Calculated properties

Formula	Symmetry	System	Functional	Remark	ΔE_sub [eV]
SnAl4O7 (tin aluminum oxide)	Pmn21	P on the O site (site 4 of 4), site fraction 1/28	MACE-MPA-0 (machine-learned potential)	-	6.60
ordered Hg0.5Zn0.5Se0.5Te0.5	P-4m2	Ga on the Zn site (next to 4 Se), site fraction 1/8	AM05	doubtful: it includes the strain energy of another functional's geometry	0.44
Ga2Al3BAs6	Pm	Pb on the Ga site (site 2 of 2), site fraction 1/4	PBEsol	doubtful	1.70
Fe3Pt5	P2/m	Al substituting for Pt (site 4 of 4), 1 in 20	PBEsol	-	-1.10
triclinic CaGe2O5	-	C on the O site (site 1 of 5), site fraction 1/20	HSE06	-	7.55
CsCl-type PdAl	-	Fe on the Pd site, site fraction 1/16	HSE06	doubtful	1.77
L12 VRh3	-	Nb on the vanadium site, site fraction 1/8	r²SCAN	-	-0.52
tetragonal platinous sulfide	-	Y on the Pt site, site fraction 1/16	SevenNet-l3i5 (machine-learned potential)	-	-2.86
Ca-Cu-Zn compound CaCu2Zn9	P6/mmm	Al on the Zn site (8-fold site), site fraction 1/27	PET-OMAD-S (machine-learned potential)	-	-0.16
LaTiAlGe2 (lanthanum titanium aluminum germanide)	I-4m2	W on the Ti site, site fraction 1/5	PBEsol	-	1.84
K2AcBiSe4	P2/m	La substituting for Ac, 1 in 4	r²SCAN+SOC	doubtful: it includes the strain energy of another functional's geometry	-0.06
Zr2N	I41/amd	As substituting for N, 1 in 10	MS1	doubtful: it includes the strain energy of another functional's geometry	3.65
C40 CrSi2	P6222	Co substituting for Si, 1 in 18	MACE-MPA-0 (machine-learned potential)	-	0.12
Sr3Ag11	C2/m	K substituting for Sr (16-fold site), 1 in 6	HSE06	doubtful	1.37
V2IrCoGe2 (vanadium iridium cobalt germanide)	Pm	Nb on the vanadium site (site 2 of 8), site fraction 1/16	HSE06	-	-0.21
HfTaNi6	P-6m2	Al substituting for Ni (site 1 of 2), 1 in 18	SOGGA	-	0.52
Cd2Zn4S5Se	Pm	Ga substituting for Cd (next to 3 S and 1 Se), 1 in 4	r²SCAN+D3(BJ)	-	1.28
CaAl2SiO6	Cc	Ge on the Al site (4-fold site), site fraction 1/8	PBEsol	-	5.17
BaIrRhB2 (barium iridium rhodium boride)	I-4m2	S on the B site, site fraction 1/10	PBEsol	-	-0.69
Ta3PbS6	P63/mcm	Sb substituting for Ta (site 1 of 2), 1 in 12	HSE06	doubtful: it includes the strain energy of another functional's geometry	5.36
Sr3ScRhO6 (strontium scandium rhodium oxide)	R-3c	In on the Sr site, site fraction 1/12	r²SCAN+D3(BJ)-ATM	doubtful: it includes the strain energy of another functional's geometry	5.23
PtPd9Sn2	P4/mmm	Si substituting for Sn, 1 in 8	r²SCAN	-	0.38
beta′-Mg9Si5	-	Ge on the Si site (site 2 of 3), site fraction 1/10	HSE06	-	-0.32
Au-Ag-Sn compound Au6AgSn5	Pm	Mg on the Ag site, site fraction 1/4	HSE06	-	-1.18